Calculated properties

According to r2SCAN, Al4 Cu1 Ru1 (space group C2/m) has a shortest distance from Cu to its first shell of neighbours of 2.563 Å and a longest distance from Cu to its first shell of neighbours of 3.170 Å.
At the r2SCAN level, Cu3Al5 (space group C2/m) shows a shortest distance from Cu to its first shell of neighbours of 2.565 Å and a longest distance from Cu to its first shell of neighbours of 2.803 Å.